First-principles data

Formula	Case	Theory	Remark	Result
an O vacancy near the interface of ZrO2/SiO2 on Si(001)	2.3 Å into the amorphous SiO2 from interface 3, the second interface of SiO2 with ZrO2, at a site bonded to 2 Si, Fermi level at the VBM of Si, against O2 molecules	r²SCAN	one site in one model; includes a wider rearrangement of the stack; not converged with the cell's size; not checked against measurements	formation energy (charge +2) 6.55 eV
SiH2CH3 adsorbed on Si-terminated C54-TiSi2(111) precovered with 3.7 N(CH3)2 per nm²	1.36 nm² cell	rev-vdW-DF2	this method missed its lab check on clean surfaces	formation energy (against CH4(g), SiH4(g) and H2(g)) 0.19 eV; change in adsorption energy from the clean surface (positive if weaker) 0.48 eV